Computed values

| compound | symmetry | system | theory | remark | result |
|---|---|---|---|---|---|
| cassiterite (SnO2) | - | Ta replacing Sn adjacent to Ga replacing Sn, charge +1, spin 1/2, about Cs symmetry, nucleus: Sn with 6 O at 2.05 to 2.09 Å, 4.73 Å from the atom with the most spin, mean of 2 alike | PBEsol on HSE06 geometries | - | atomic spin population (Voronoi partitioning) -0.001 electrons |
| bixbyite In2O3 | Ia-3 | Mo on In's site next to Zn on In's site, in its lowest form at each charge | DD-r²SCAN | the supercell may bias an open shell's anisotropy; not checked against measurements | minimum eigenvalue of the elastic dipole tensor P(q = +1), electron chemical potential at the VBM (positive for a defect that expands the host) -8.7 eV; elastic dipole tensor, middle principal component, q = +1, EF at VBM, positive if the defect expands the lattice -6.6 eV; largest principal elastic dipole component, q = +1, Fermi level referenced to and set at the VBM (positive sign for lattice dilation) -5.7 eV |
| P replacing one Si atom near the interface of the HfO2/Si(001) stack after H addition | - | 0.4 Å deep in Si, interface 1, top HfO2/Si(001) interface | TASK | one site in one model; includes a wider rearrangement of the stack; the same calculation in HSE06 missed its lab check | Fermi energy relative to the Si VBM at which charge states 0 and -2 are equally stable 0.47 eV |
| gaseous SbCl2(NHtBu) | - | name: (tert-butylamido)dichloroantimony | binary-encounter-Bethe (BEB) theory on Hartree-Fock orbitals with an ωB97M-V threshold | not checked against measurements | energy of the electron-impact ionisation cross-section maximum 72 eV |
| H-passivated 4H-SiC(000-1), one H on each outermost C, after 2.0 HCl per nm² have been taken up | - | reaction HCl(g) → HCl(surface, split or whole), 0.98 nm² supercell | r²SCAN+rVV10 | this method missed its lab check on metals; a rebuilt layer, which a real surface needn't reach; on the hexagonally stacked one of this polytype's two terraces | mean ΔE_rxn from zero up to this coverage -0.48 eV; incremental reaction energy, averaged from 1.0 per nm² up to this coverage -0.42 eV |
| porous carbon-doped oxide (SiCOH) with a methyl-to-silicon ratio of 2:3 (Si27C18O45H54 supercell) | - | reaction Si-O + H2S → Si-SH + H-O of one molecule with one Si-O bond, one typical bond, r = 1.63 Å, θ(Si–O–Si) = 143°, nearest neighbors of attacked Si: 3 O and 1 C, of leaving O: 2 Si | r²SCAN+rVV10 | barely checked against measurements; the glass is a bond-switching model; probably about 0.2 eV too low, to judge by coupled cluster on molecules | ETS (vs. free gas + empty glass) 1.98 eV; barrier to reaction from the molecule's energetically most favourable state beside the bond 2.33 eV |
| zincblende GaP | F-43m | Pd replacing Ga, charge 0, spin 3/2, about Td symmetry, nucleus: P with 4 Ga at 2.36 to 2.37 Å, 5.94 Å from the atom with the most spin, mean of 12 alike | r²SCAN on HSE06 geometries | the ground state is unsure | atomic spin population (Voronoi partitioning) 0.033 electrons |
| Al3Sc | Pm-3m | L12 structure, in biaxial tension in (111), equal strains in the plane, free along its normal | r2SCAN | past the first instability in r2SCAN | out-of-plane strain at 12% biaxial strain -4.8 %; out-of-plane strain at 14% biaxial strain -5.7 %; out-of-plane strain at 16% biaxial strain -6.6 %; out-of-plane strain at 18% biaxial strain -7.4 %; out-of-plane strain at 20% biaxial strain -8.1 %; out-of-plane strain at 22% biaxial strain -8.9 % |
| surface reaction N2O_ads → NO_ads + N_ads on Mo(110) with 1.8 × 10¹⁴ cm⁻² of preadsorbed CH2CHCHCH2 | - | supercell area of 1.12 nm² | harmonic transition-state theory on rev-vdW-DF2 | this method missed its lab check on clean surfaces' barriers; the layer rearranges into a lower form than its reference; the layer has a lower arrangement that the search missed; the layer rearranges into a higher form than its reference, and a lower one may exist | lg(k_rev/s⁻¹) at 300 °C, site-normalised, unit coverages -11.0 |
| amorphous In-Ga oxide (In:Ga = 1:2) | - | In atom (bonded to 5 O; 3.49 Å from the defect) at interstitial H (charge -1; as H on metal; nearest metals Ga at 1.7 Å, In at 2.1 Å, Ga at 2.5 Å, Ga at 3.1 Å and Ga at 3.4 Å) | LAK on r²SCAN geometries | such values missed their lab check, which had only other elements; a learned potential made the glass; usually not the lowest form at this charge | quadrupole coupling constant C_Q of ¹¹⁵In -283 MHz |
| Mo2C | Pbcn | Sc migration by the vacancy mechanism, on Mo's site, paired with a vacancy of Mo, axes a < c < b | optB86b-vdW on r²SCAN geometries | not checked against measurements | Eb(solute–vacancy), with Eb > 0 for attraction 0.15 eV |
| (101) face of α-cristobalite (SiO2) bearing 4.9 single silanols (≡Si–OH) per square nanometre | - | reaction In-O-H* + SiCl4 → In-O-SiCl3* + HCl (next cycle's ligand exchange; following O-H* + InMe3 → O-InMe2* + CH4 and then O-InMe2* + H2O → O-InMe(OH)* + CH4 and then O-InMe(OH)* + H2O → O-In(OH)2* + CH4; the grafted In is bonded to one O and one OH of the surface), cell area 1.63 nm² | transition-state theory on rev-vdW-DF2//r²SCAN+rVV10 | r2SCAN+rVV10 missed its lab check on barriers; a lower path may exist; other bonds change too; the starting surface has a lower form | lg k, k in s⁻¹, for barrier crossing from an intermediate at 300 °C 3.9; lg k, k in s⁻¹, for barrier crossing from an intermediate at 400 °C 5.1 |